Ge at the Rh(111)/α-Al2O3(0001) coincidence interface with Al-terminated α-Al2O3, minimum-energy site, areal solute density 1/0.75 nm⁻², commensurate 3:1 surface cells, θ = 30°, ε(Al2O3) = -2.2%, -2.2%
functional: r²SCAN
remark: an idealized interface, with no sites tried inside the Al2O3; the host has moments that may be an artifact
smallest Ge-Rh spacing around the Ge solute: 2.62 Å
Voronoi cell volume of the Ge solute: 13.4 Å³